First-principles data

| crystal | symmetry | case | functional | DOS within ~0.4 eV of EF [states/eV per atom] | spin polarization near the Fermi level [%] | M_tot per cell [μB] | maximum site-projected spin moment [μB] |
|---|---|---|---|---|---|---|---|
| NbMn4In | F-43m | neutral Nb vacancy, 24-atom cell | DFT-r2SCAN | 0.644 | -11.82 | 55.56 | 3.830 |